formula & symmetry & case & method & remark & result \\
\hline
Y4BCF & R-3m & - & r2SCAN & - & intermediate plasma frequency ωp normalized to the smallest ωp 7.1 \\
Pd2AsTe3Se3 & R3 & wavelength: 633, thickness: 10 & r2SCAN & - & yellowness (b*) 3; CIELAB chroma 4; solar absorptance αs (flat surface) 23 %; T_vis (daylight, 10 nm thick film) 16 %; spectral bandwidth of optical hyperbolicity 0.00 eV; polarised reflectance contrast ΔR at 633 nm 3 points \\
CaPtSi3 & I4mm & - & linear response in r²SCAN & - & λe-ph 0.51 \\
Ca2PtAuAs2 & P-6m2 & - & r²SCAN+rVV10 & - & plasma frequency maximized over polarization directions 4.87 eV; range of the plasma energy ħω_p over all directions (highest minus lowest) 3.90 eV \\
LiMoN2 & P63/mmc & - & r2SCAN & the magnetic order is undecided & magnetization M 0.00 μB per atom \\
AgGaCl4 & P-42c & - & HSE06 & - & calculated band gap 4.69 eV \\
KLi2SbS4 & I-42m & - & r2SCAN & - & magnetization M 0.00 μB per atom \\
NbRhZn2 & Fm-3m & - & r2SCAN & - & ΔHf -0.17 eV atom⁻¹ \\